Relaxed structures from a DFT study of Sc on Al's site next to a vacancy of N in AlN (P63mc)

They can include metastable forms, forms that only their symmetry keeps from distorting, and reference structures, such as a clean host or a free molecule. Many lattices were held, and may come from another functional. Learned potentials proposed many of the starting structures, and made any amorphous part.

A supercell with the defect (79 Al, 79 N and 1 Sc atoms, charge +3), relaxed in r2SCAN:
159
Lattice="-12.4285 0 0 6.2142 -5.3817 9.9579 -1.5536 13.4542 0" pbc="T T T"
Al -12.43 1.797 0.006
Al -9.337 1.809 0.007
Al -3.091 1.81 0.009
Al -10.881 4.488 0.026
Al -7.765 4.487 0.008
Al -4.658 4.488 0.011
Al -1.552 4.493 0.028
Al -9.326 7.147 0.005
Al -12.433 7.178 0.023
Al -3.109 7.172 0.014
Al -7.768 11.683 1.735
N -10.876 -0.896 1.899
N -7.797 -0.874 1.867
N -4.631 -0.874 1.867
N -1.553 -0.897 1.899
N -9.326 1.8 1.902
N -6.214 1.794 1.898
N -3.103 1.801 1.907
N -0.001 1.796 1.906
N -10.882 4.483 1.912
N -7.767 4.481 1.9
N -4.658 4.48 1.905
N -1.55 4.488 1.915
N -9.326 7.157 1.895
N -6.21 7.156 1.889
N -3.106 7.17 1.91
N -0.001 7.174 1.914
N -10.886 9.869 1.89
N -4.649 9.867 1.888
N -1.554 9.86 1.897
N -7.768 9.856 1.96
Al -10.878 0.9 2.481
Al -7.77 0.917 2.463
Al -4.658 0.917 2.464
Al -1.551 0.898 2.482
Al -9.324 3.599 2.486
Al -6.213 3.595 2.49
Al -3.102 3.6 2.494
Al -0.004 3.588 2.505
Al -10.885 6.271 2.505
Al -7.766 6.271 2.488
Al -4.653 6.27 2.5
Al -1.553 6.279 2.509
Al -9.369 8.934 2.459
Al -6.166 8.932 2.455
Al -3.097 8.959 2.491
Al -0.011 8.962 2.493
Al -1.554 11.65 2.465
Al -10.883 11.654 2.456
Al -4.652 11.652 2.454
N -6.135 8.923 4.349
N -9.315 -1.809 4.372
N -3.113 -1.811 4.371
N 0 -1.817 4.369
N -7.773 0.937 4.371
N -4.655 0.937 4.373
N -1.562 0.885 4.393
N 1.561 0.888 4.391
N -9.326 3.616 4.384
N -6.214 3.591 4.391
N -3.097 3.614 4.397
N -0.007 3.581 4.408
N -7.767 6.283 4.385
N -4.649 6.27 4.403
N -1.551 6.28 4.413
N 1.538 6.272 4.407
N -9.401 8.923 4.352
N -3.094 8.958 4.397
N -0.013 8.961 4.398
Sc -7.768 9.979 4.819
Al -1.499 -0.903 4.972
Al 1.498 -0.901 4.971
Al -6.216 1.823 4.993
Al -0.001 1.793 4.984
Al -9.36 1.865 4.974
Al -3.067 1.861 4.976
Al -7.765 4.495 4.979
Al -4.661 4.487 4.985
Al -1.545 4.499 5.003
Al 1.542 4.488 4.986
Al -9.331 7.144 4.982
Al -6.205 7.146 4.981
Al -3.101 7.164 4.999
Al -0.007 7.169 5.001
Al -4.625 9.836 4.99
Al -1.554 9.85 4.983
Al 1.518 9.839 4.991
Al -8.157 -0.646 5.127
Al -4.274 -0.65 5.124
N -6.215 -3.56 6.886
N -3.11 -3.588 6.875
N 0 -3.582 6.877
N 3.109 -3.587 6.876
N -7.762 -0.895 6.878
N -4.667 -0.896 6.876
N -1.563 -0.905 6.863
N 1.564 -0.905 6.862
N -6.216 1.795 6.879
N -3.114 1.783 6.87
N 0.001 1.781 6.878
N 3.115 1.784 6.865
N -7.769 4.485 6.876
N -4.663 4.478 6.883
N -1.553 4.486 6.927
N 1.556 4.475 6.884
N -9.318 7.18 6.874
N -6.218 7.181 6.874
N -3.099 7.169 6.925
N -0.008 7.17 6.927
Al -6.216 -1.792 7.51
Al -3.085 -1.82 7.503
Al 0.001 -1.795 7.473
Al 3.084 -1.82 7.505
Al -7.76 0.938 7.512
Al -4.674 0.936 7.508
Al -1.552 0.892 7.471
Al 1.557 0.893 7.47
Al -6.221 3.598 7.473
Al -3.119 3.582 7.471
Al 0.012 3.573 7.468
Al 3.112 3.588 7.471
Al -7.769 6.277 7.467
Al -4.677 6.272 7.459
Al -1.553 6.273 7.507
Al 1.57 6.269 7.459
Al -6.215 8.966 7.471
Al -3.104 8.98 7.463
Al -0.003 8.98 7.465
Al 3.106 8.965 7.471
N -4.663 -4.481 9.369
N -1.561 -4.452 9.358
N 1.562 -4.452 9.36
N 4.662 -4.482 9.37
N -6.216 -1.784 9.377
N -3.115 -1.783 9.376
N 0.002 -1.784 9.364
N 3.116 -1.785 9.377
N -4.671 0.891 9.377
N -1.556 0.892 9.362
N 1.565 0.888 9.362
N 4.663 0.896 9.382
N -6.219 3.579 9.367
N -3.123 3.566 9.376
N 0.015 3.566 9.375
N 3.113 3.575 9.364
N -7.768 6.273 9.367
N -4.688 6.271 9.356
N 1.581 6.269 9.356
N -1.554 6.273 9.557
Al -1.552 4.378 9.919
Al -4.68 4.477 9.95
Al 1.574 4.475 9.947
Al -3.203 7.231 9.889
Al 0.096 7.23 9.889
Al 0.001 -3.569 9.954
Al 0.011 1.763 9.953
Al 4.66 4.477 9.956
Al -6.233 7.178 9.954
Al 3.126 7.177 9.954
